Simulation summary

## Cu2O(111), starting from the clean surface, with 2.4 O per nm² each exchanged for 2 Cl, 1.24 nm² cell
r²SCAN+rVV10 results
remark: a rebuilt layer, which a real surface needn't reach
initial mean Bader charge of surface Cu later bonded to 1 added Cl: 0.53 e
mean net atomic charge (Bader) after modification, surface Cu with 1 added Cl neighbours: 0.55 e
mean length of the intact back bonds to Cu, O before the modification (surface Cu bonded to 1 Cl of the added atoms): 2.424 Å
mean length of the intact back bonds to Cu, O after the modification (surface Cu bonded to 1 Cl of the added atoms): 2.535 Å

## O-deficient antipolar orthorhombic (Pbca) ZrO2 with 1.56% of the O sites vacant, uncompensated, clamped to the polar phase's (111) plane at -2% biaxial strain, in its own lowest orientation, Zr32O63 cell
DFT-r2SCAN results
remark: not checked against measurements
minimum pseudocubic lattice parameter: 5.016 Å
b_pc (a_pc ≤ b_pc ≤ c_pc): 5.053 Å
longest edge of the pseudocubic cell: 5.233 Å

## polar orthorhombic (Pca21) ZrO2 with Sn on 6.25% of the cation sites, (001) film at -2% biaxial strain, one quasi-random Zr30Sn2O64 cell, uniform polarization reversal with oxygen crossing the cation planes, through Pbcm
r²SCAN+rVV10 results
remark: not checked against measurements
energy barrier to polarisation reversal, ΔE_b: 121.0 meV per formula unit
relative energy of the reversed state (initial state = 0, dopants not redistributed): 0.2 meV per formula unit
c-axis spontaneous polarization, half the polarization change on switching: 65.7 μC/cm2

## gas-phase protolysis MgCp2 + CH3OH → Mg(CH3O)Cp + CpH
ωB97M-V//ωB97X-D3(BJ) results
remark: this method missed its lab check on activation energies; the saddle lies below the separated products
activation enthalpy at 298 K relative to the separated reactants on the singlet surface: 18.1 kJ mol⁻¹

## gas-phase proton-transfer reaction Hf(OH)3F + H2O → Hf(OH)4 + HF
transition-state theory with Eckart tunneling on PBE0-D3(BJ)//ωB97X-D3(BJ) results
remark: the same calculation in ωB97M-V missed its lab check on rates
log10 k at 100 °C (high-pressure limit, k in cm³ molecule⁻¹ s⁻¹): -16.8
log10 k at 200 °C (high-pressure limit, k in cm³ molecule⁻¹ s⁻¹): -15.3
log10 k at 300 °C (high-pressure limit, k in cm³ molecule⁻¹ s⁻¹): -14.5
log10 k at 400 °C (high-pressure limit, k in cm³ molecule⁻¹ s⁻¹): -14.2

## amorphous In-Ga-Zn oxide (In:Ga:Zn = 1:1:4), In atom (bonded to 6 O; 3.64 Å from the defect) at an O vacancy (charge +2; the missing O was bonded to 1 Ga and 3 Zn; nearest metals Ga at 1.8 Å, Zn at 2.0 Å, Zn at 2.3 Å, Zn at 2.5 Å and Ga at 2.9 Å)
DFT-r2SCAN results
remark: not checked against measurements; a learned potential made the glass; without the cell's charged background, about 0.2 eV higher per unit of positive charge; with the core hole its sign may differ
initial-state In 1s core-level binding energy shift relative to the In average in the defect-free film: -0.20 eV
initial-state contribution to the In 1s binding energy shift, referenced to the same atom with no defect present: 0.45 eV

## diffusion of the pair of substitutional Al and a vacancy on Si sites along the (011) twin boundary in MnP-type NiSi
DFT-r2SCAN results
remark: not checked against measurements
E_segr vs the same defect in bulk NiSi (<0 = bound): -0.28 eV

## m-ZrO2, Ge–Hf complex (GeZr–HfZr), charge -1, spin 1/2, about C1 symmetry, nucleus: O with 3 Zr at 2.09 to 2.17 Å, 2.58 Å from the atom with the most spin
DFT-HSE06 results
remark: this charge is never the stable one
oxygen-17 hyperfine interaction tensor eigenvalue closest to zero: -47.2 MHz
oxygen-17 hyperfine interaction tensor eigenvalue with the middle absolute value: -47.4 MHz
largest-magnitude principal value of the ¹⁷O hyperfine tensor: -74.3 MHz
A_iso^core(¹⁷O): 6.74 MHz

## beta-Ga2O3 (C2/m), Be on Ga's site next to S on O's site, charge 0, spin 1/2, on the Ga site with 4 O at a mean 1.84 Å and the O site with 3 Ga at a mean 1.91 Å, about Cs symmetry, nucleus: Ga with 4 O at 1.83 to 1.87 Å, 3.25 Å from the atom with the most spin, mean of 2 alike
PBEsol on HSE06 geometries results
remark: this charge is never the stable one; the isotropic part lacks core polarization
gallium-69 contact hyperfine constant: -11.0 MHz
⁶⁹Ga anisotropic hyperfine parameter b (A∥ = a + 2b): 0.30 MHz

## Ru (P63/mmc), randomly placed V atoms on Ru sites, 3.1 per 100 lattice sites
r²SCAN on PBEsol geometries results
N(E_F): 0.78 states/(eV atom)

## bare a-HfO2 surface, surface Hf atom (bonded to 5 O, and to O of the adsorbate; 1.9 Å below the adsorbate-free surface's top heavy atom) beside reacted H2O (split into OH (on Hf) and H (on O)), coverage 0.84 per nm²
HSE06 ΔSCF on r²SCAN+rVV10 geometries results
remark: its lab check passed, but had no case like this; one small patch, and a learned potential made the glass; other products may be lower; less sure for a transition metal in a compound
XPS chemical shift of Hf 4f7/2 from the substrate component: -0.12 eV

## tetragonal (P42/nmc) Hf0.5Zr0.5O2 with Y on 3.12% of the cation sites and F on 1.56% of the anion sites, stress-free, one quasi-random Zr16Hf15YO63F cell
HSE06 on r²SCAN+rVV10 geometries results
remark: not checked against measurements
highest occupied electronic level measured from that of the polar Pca2_1 structure, with energies lined up at the anions: -0.15 eV
conduction-band-minimum shift from the polar Pca21 phase's value, anion-aligned: 0.06 eV

## In-Ga-Zn oxide (amorphous, 3:1:1 metal atomic ratio), In atom (bonded to 6 O; 2.60 Å from the defect) at interstitial H (charge +1; as a hydroxyl; nearest metals In at 2.6 Å, Ga at 2.7 Å, In at 2.7 Å, In at 2.9 Å and In at 3.0 Å)
DFT-r2SCAN results
remark: not checked against measurements; a learned potential made the glass; without the cell's charged background, about 0.2 eV higher per unit of positive charge; with the core hole its sign may differ
initial-state In 1s core-level binding energy shift relative to the In average in the defect-free film: 0.35 eV
initial-state contribution to the In 1s binding energy shift, referenced to the same atom with no defect present: 0.20 eV

## unbroken Si-O bond near the interface between amorphous SiO2 and β-Ga2O3(-201), 1.7 Å into the amorphous SiO2 from interface 1, total charge 0, reaction: Si-O + H2 → Si-H + H-O
DFT-r2SCAN results
remark: one path at one site in one model; the bonds that change differ from those named; an end point may not be fully relaxed; more than one step, with one saddle converged; the reactants have a lower arrangement; only H's modes are counted; not checked against measurements
ZPE correction to the forward barrier (H): 0.003 eV
ZPE correction to the forward barrier (D): 0.002 eV
ZPVE correction to the reverse reaction barrier with H: -0.051 eV
ZPE(transition state) − ZPE(final state) for deuterium: -0.036 eV
ZPE correction to ΔE_rxn with ordinary hydrogen (protium): 0.054 eV
difference in zero-point energy between products and reactants, with deuterium: 0.038 eV

## Si-O bond hydrolysis of SiF3-OGe(OH)3 (model of SiGe oxide) in water, aided by H3PO4, 3 further explicit waters, etchant at 1 mol/L, associative path
PBE0-D3(BJ)/SMD//B3LYP-D4 results
remark: this method missed its lab check
relative Gibbs energy of intermediate 5 (adduct, 25 °C, separated reactants = 0): 24.5 kJ mol⁻¹

## POF3 adsorbate on Pt(111)
rev-vdW-DF2 results
change in zero-point energy upon adsorption: 0.02 eV
net atoms-in-molecules (AIM) charge of the adsorbate: -0.01 e
work function shift on adsorption at 1 adsorbate per 1.29 nm²: -0.50 eV
upper end of the adsorbate's harmonic vibrational spectrum: 1313 cm-1